low-density non-crystalline InGaZnO$_4$ (mass density 5.24 g/cm³), O atom (bonded to 3 In and 1 Zn at 2.04 to 2.30 Å), defect-free, quenched sample 2 by r2SCAN with semicore states (remark: such values missed their lab check; a learned potential made the glass) -> quadrupole coupling C_Q of ¹⁷O 3.76 MHz